crystal, space group, method, net spin moment [μ_B/atom]
triclinic PbWTe3, P-1, r2SCAN+rVV10, 0.00
FeSi-type ruthenium monosilicide, P2_13, r²SCAN, 0.00
TlGa3(BO3)4, P21/c, r2SCAN+rVV10, 0.00
trigonal HfON, P-3m1, r²SCAN, 0.00
hexagonal MgMn6Sn4Si2, P6/mmm, r²SCAN, 0.00
Al5Zr16N12, Pmma, r²SCAN, 0.00
AgGaTe2, I-42d, r2SCAN+rVV10, 0.00
cubic CsCo4As12, Im-3, r²SCAN, 0.06
monoclinic CsRb11(OCN)12, C2, r2SCANh, 0.00
Gd2GaAlO6, P21/c, HSE06, 0.00
monoclinic Zr2GeO6, C2/c, PBEsol, 0.00
orthorhombic LaNiInH2, Amm2, r²SCAN, 0.00
tetragonal Nb4SiS4, I4/mcm, r²SCAN, 0.00
cubic ordered In1.5Al0.5O3, Ia-3, HSE06, 0.00
rhombohedral Ca2Pt3Ga, R-3m, r²SCAN, 0.00
CdGeN2, Pna21, HSE06, 0.00
Zr6Pd16Zn7, Fm-3m, r²SCAN, 0.00
monoclinic Ni12In6TaTe12, P2_1, r2SCAN+rVV10, 0.00
tetragonal In4Ga5P9, I-4m2, r²SCAN, 0.00
Bi2Ge4O11, P42/m, r²SCAN, 0.00
monoclinic Cu5ZnRuV6O23, P2_1, r2SCAN+U+rVV10, 0.19
Cs7Zn12GaSe16, P1, r2SCAN+rVV10, 0.00
trigonal BiGeSbO6, P312, HSE06, 0.00
rhombohedral KTlSn2O3, R3, r²SCAN, 0.00